{"compound": "amorphous InGaZnO₄ (a-InGaZnO₄)", "system": "Ga atom (bonded to 4 O; 3.78 Å from the defect) at an O vacancy holding one H (charge -1; as H on metal; the missing O was bonded to 1 In, 1 Ga and 1 Zn; nearest metals Ga at 1.7 Å, Zn at 1.7 Å, In at 2.4 Å, Ga at 2.6 Å and In at 2.9 Å)", "method": "DFT-r2SCAN", "remark": "such values missed their lab check; a learned potential made the glass; it may ionize in a larger cell; metals trap two of the electrons, and in HSE06 such forms are almost never as stable as charge +1", "⁷¹Ga quadrupole coupling constant (C_Q) [MHz]": 30.5, "electric-field-gradient (EFG) asymmetry η": 0.14}
{"compound": "amorphous indium gallium zinc oxide with an atomic ratio of In:Ga:Zn = 3:2:1", "system": "Ga atom (bonded to 4 O; 3.55 Å from the defect) at an O vacancy holding one H (charge -1; as H on metal; the missing O was bonded to 1 In and 2 Ga; nearest metals Ga at 1.8 Å, In at 2.4 Å, Ga at 2.8 Å, In at 3.4 Å and Ga at 3.5 Å)", "method": "LAK on r2SCAN geometries", "remark": "such values missed their lab check; a learned potential made the glass; it may ionize in a larger cell; metals trap two of the electrons, and in HSE06 such forms are almost never as stable as charge +1", "⁷¹Ga quadrupole coupling constant (C_Q) [MHz]": 17.8}
{"compound": "amorphous indium gallium zinc oxide with an atomic ratio of In:Ga:Zn = 5:1:3", "system": "Ga atom (bonded to 4 O; 3.74 Å from the defect) at an O vacancy (charge 0; the missing O was bonded to 4 In; nearest metals In at 1.8 Å, In at 1.9 Å, In at 1.9 Å, In at 3.6 Å and In at 3.7 Å)", "method": "LAK on r2SCAN geometries", "remark": "such values missed their lab check; a learned potential made the glass", "⁷¹Ga quadrupole coupling constant (C_Q) [MHz]": -15.7}
{"compound": "amorphous Ga-Zn oxide (Ga:Zn = 2:1)", "system": "Ga atom (bonded to 5 O; to 4 O without the defect; 3.91 Å from the defect) at an O vacancy holding two H (charge 0; as two H on metals; the missing O was bonded to 2 Ga and 2 Zn; nearest metals Ga at 2.2 Å, Ga at 2.4 Å, Zn at 2.5 Å, Zn at 2.6 Å and Ga at 3.6 Å)", "method": "LAK on r2SCAN geometries", "remark": "such values missed their lab check; a learned potential made the glass; the sign means little, as η is near 1", "⁷¹Ga quadrupole coupling constant (C_Q) [MHz]": 14.3}
{"compound": "amorphous indium gallium zinc oxide with an atomic ratio of In:Ga:Zn = 3:1:1", "system": "Ga atom (bonded to 4 O; 3.23 Å from the defect) at an O vacancy holding one H (charge -1; as H on metal; the missing O was bonded to 2 In and 2 Zn; nearest metals Zn at 1.7 Å, Zn at 1.9 Å, In at 2.4 Å, Zn at 2.5 Å and Ga at 3.2 Å)", "method": "DFT-r2SCAN", "remark": "such values missed their lab check; a learned potential made the glass; it may ionize in a larger cell; metals trap two of the electrons, and in HSE06 such forms are almost never as stable as charge +1; includes a lasting rearrangement of the glass", "⁷¹Ga quadrupole coupling constant (C_Q) [MHz]": 16.6, "electric-field-gradient (EFG) asymmetry η": 0.33}
{"compound": "In-Ga-O in the amorphous phase (In:Ga at. ratio 1:2)", "system": "Ga atom (bonded to 5 O; 3.16 Å from the defect) at interstitial H (charge -1; as a hydroxyl; nearest metals Ga at 2.4 Å, In at 2.7 Å, Ga at 2.8 Å, Ga at 3.1 Å and Ga at 3.2 Å)", "method": "HSE06 on r2SCAN geometries", "remark": "such values missed their lab check; a learned potential made the glass; metals trap two of the electrons, and in HSE06 such forms are almost never as stable as charge +1; includes a lasting rearrangement of the glass", "⁷¹Ga quadrupole coupling constant (C_Q) [MHz]": -33.0}
{"compound": "amorphous indium gallium zinc oxide with an atomic ratio of In:Ga:Zn = 1:4:1", "system": "Ga atom (bonded to 4 O at 1.85 to 1.89 Å), defect-free quenched configuration #3", "method": "DFT-r2SCAN", "remark": "such values missed their lab check; a learned potential made the glass", "⁷¹Ga quadrupole coupling constant (C_Q) [MHz]": 17.0, "electric-field-gradient (EFG) asymmetry η": 0.46}
{"compound": "amorphous indium gallium zinc oxide with an atomic ratio of In:Ga:Zn = 2:3:1", "system": "Ga atom (bonded to 5 O at 1.84 to 2.27 Å), defect-free quenched configuration #8", "method": "HSE06 on r2SCAN geometries", "remark": "such values missed their lab check; a learned potential made the glass", "⁷¹Ga quadrupole coupling constant (C_Q) [MHz]": 18.0}
{"compound": "In-Ga-O in the amorphous phase (In:Ga at. ratio 2:1)", "system": "Ga atom (neighbours O at 1.82, 1.85 and 1.86 Å; H at 1.57 Å; nearest metal Ga at 3.14 Å; 1.57 Å from the defect) at an O vacancy holding one H (charge -1; as H on metal; the missing O was bonded to 1 In and 2 Ga; nearest metals In at 1.7 Å, Ga at 1.9 Å, Ga at 2.4 Å, In at 3.2 Å and Ga at 3.4 Å)", "method": "DFT-r2SCAN", "remark": "such values missed their lab check; a learned potential made the glass; it may ionize in a larger cell; metals trap two of the electrons, and in HSE06 such forms are almost never as stable as charge +1", "⁷¹Ga quadrupole coupling constant (C_Q) [MHz]": 8.0, "electric-field-gradient (EFG) asymmetry η": 0.42}
{"compound": "Ga-Zn-O in the amorphous phase (Ga:Zn at. ratio 1:2)", "system": "Ga atom (bonded to 4 O at 1.83 to 1.88 Å), defect-free quenched configuration #3", "method": "DFT-r2SCAN", "remark": "such values missed their lab check; a learned potential made the glass", "⁷¹Ga quadrupole coupling constant (C_Q) [MHz]": 17.0, "electric-field-gradient (EFG) asymmetry η": 0.71}
{"compound": "In-Ga-O in the amorphous phase (In:Ga at. ratio 1:5)", "system": "Ga atom (bonded to 4 O; 3.32 Å from the defect) at an O vacancy holding one H (charge -1; as H on metal; the missing O was bonded to 1 In and 2 Ga; nearest metals Ga at 1.8 Å, In at 2.1 Å, Ga at 2.1 Å, Ga at 3.4 Å and Ga at 3.6 Å)", "method": "HSE06 on r2SCAN geometries", "remark": "such values missed their lab check; a learned potential made the glass; metals trap two of the electrons, and in HSE06 such forms are almost never as stable as charge +1", "⁷¹Ga quadrupole coupling constant (C_Q) [MHz]": -18.0}
{"compound": "Ga-Zn-O in the amorphous phase (Ga:Zn at. ratio 5:1)", "system": "Ga atom (bonded to 4 O; 3.30 Å from the defect) at an O vacancy (charge +2; the missing O was bonded to 3 Ga; nearest metals Ga at 1.8 Å, Ga at 2.4 Å, Ga at 2.6 Å, Ga at 2.9 Å and Ga at 3.3 Å)", "method": "LAK on r2SCAN geometries", "remark": "such values missed their lab check; a learned potential made the glass; includes a lasting rearrangement of the glass", "⁷¹Ga quadrupole coupling constant (C_Q) [MHz]": 18.6}